Simulation summary

| formula | symmetry | system | theory | EA [eV] |
|---|---|---|---|---|
| C6H8Ag2N4O6S | P-1 | (100) surface, ending in H over O (out of HO), H (out of HO) and O, from the bulk band edges | HSE06 | 3.79 |